tetragonal Sb2B3N5 in I-4m2, at the lattice parameters of Al2B3N5 by DFT (r2SCAN) -> density of states within about 0.2 eV of the Fermi energy 0.096 states/eV per atom
orthorhombic Cu2W3Ta in Cmmm, -3% uniaxial strain parallel to [010] by DFT (PBEsol) -> density of states within about 0.2 eV of the Fermi energy 0.648 states/eV per atom, E_strain 10.61 meV/atom, σ (uniaxial, tension positive) -7.386 GPa
monoclinic Ga3Au4Zr2 in C2/m by hybrid DFT (HSE06) -> density of states within about 0.2 eV of the Fermi energy 0.289 states/eV per atom
cubic Cd3GeO in Pm-3m by hybrid DFT (HSE06) -> density of states within about 0.2 eV of the Fermi energy 0.277 states/eV per atom
hexagonal Ti2S in P63/mmc by DFT (r2SCAN) -> density of states within about 0.2 eV of the Fermi energy 0.691 states/eV per atom
inverse Heusler CoFe2Ge by DFT (PBEsol) -> density of states within about 0.2 eV of the Fermi energy 0.522 states/eV per atom, average Fermi velocity 3.573 10⁵ m/s, spin polarization near the Fermi level 19.00 %, largest single-site spin moment (m_max) 2.672 μB
nickeline (nickel arsenide), +2.25% biaxial (0001) strain at constant perpendicular cell length by DFT (r2SCAN) -> density of states within about 0.2 eV of the Fermi energy 0.564 states/eV per atom, average Fermi velocity 5.524 10⁵ m/s, E_strain 14.40 meV/atom, ⟨σ_∥⟩ (tension positive) 6.916 GPa
orthorhombic Pd2CoTi3Ge3 in Amm2 by DFT (r2SCAN) -> density of states within about 0.2 eV of the Fermi energy 0.756 states/eV per atom
trigonal Mo2TiSe6 in P3m1, strained +3.6% in shear between [1-100] and [11-20] by HSE06+D3(BJ) -> density of states within about 0.2 eV of the Fermi energy 0.055 states/eV per atom
orthorhombic Pb6Pt2SrBa in Amm2, at the lattice parameters of BaSrPt2Sn6 by r²SCAN+SOC -> density of states within about 0.2 eV of the Fermi energy 0.299 states/eV per atom
MoReIrGe in F-43m, on the lattice of MoMnIrGe by DFT (PBEsol) -> density of states within about 0.2 eV of the Fermi energy 0.938 states/eV per atom, average Fermi velocity 2.982 10⁵ m/s, Hill shear modulus 25.65 GPa, Hill Young's modulus E_H 75.24 GPa, elastic stiffness coefficient c11 386.4 GPa, elastic stiffness coefficient c12 369.3 GPa
SnHgSeTe in I-4m2 by DFT (PBEsol) -> density of states within about 0.2 eV of the Fermi energy 0.309 states/eV per atom
cubic niobium carbide by DFT (PBEsol) -> density of states within about 0.2 eV of the Fermi energy 0.357 states/eV per atom, average Fermi velocity 8.259 10⁵ m/s, Hill shear modulus 215.6 GPa, Hill Young's modulus E_H 529.0 GPa, elastic stiffness coefficient c11 716.5 GPa, elastic stiffness coefficient c12 125.3 GPa [experimental value: shear modulus = 167 GPa (average shear modulus), Young's modulus = 580 GPa, C11 = 620 GPa (rock salt, single crystal), C12 = 200 GPa (rock salt, single crystal)]
TiMo in P4/nmm by DFT (PBEsol) -> density of states within about 0.2 eV of the Fermi energy 1.407 states/eV per atom, average Fermi velocity 3.241 10⁵ m/s
tetragonal Co6LaAs2 in P4/mmm by DFT (PBEsol) -> density of states within about 0.2 eV of the Fermi energy 0.900 states/eV per atom, spin polarization near the Fermi level -53.66 %, largest single-site spin moment (m_max) 1.843 μB, magnetocrystalline anisotropy energy E_MCA (positive favors an easy axis) -0.086 meV/atom, magnetocrystalline anisotropy energy per unit volume (positive values favor an easy axis) -0.985 MJ/m³, m_L (most magnetic element) 0.056 μB
monoclinic TiZrSe2S2 in P2/m, -0.75% biaxial strain parallel to (100) by rev-vdW-DF2 -> density of states within about 0.2 eV of the Fermi energy 0.148 states/eV per atom, E_strain 1.277 meV/atom, ⟨σ_∥⟩ (tension positive) -1.065 GPa